* bulk diffusion of Se in fcc Ag: GGA-PBEsol (remark: the same calculation in r2SCAN missed its lab check) migration barrier of the pair of substitutional Se and a vacancy on Ag sites 0.71 eV